Calculated properties

r²SCAN gives HgAu2S2 [P2_1, no. 4] a density of 9.25 g cm⁻³, an E_hull (compound itself excluded from the hull) of 29 meV atom⁻¹ and a cohesion energy of 2.80 eV/atom.